| Formula | System | Method | Remark | ²⁹Si principal hyperfine coupling constant (smallest in magnitude) [MHz] | ²⁹Si principal hyperfine coupling constant (intermediate in magnitude) [MHz] | Largest-magnitude principal value of the ²⁹Si hyperfine tensor [MHz] |
|---|---|---|---|---|---|---|
| diamond cubic Si | Ti interstitial defect, charge +2, spin 1, about C3v symmetry, nucleus: Si with 4 Si at 2.34 to 2.47 Å and 1 Ti at 2.48 Å, 2.48 Å from the atom with the most spin, mean of 3 alike | HSE06 | the isotropic part lacks core polarization | 15.5 | 17.9 | 18.3 |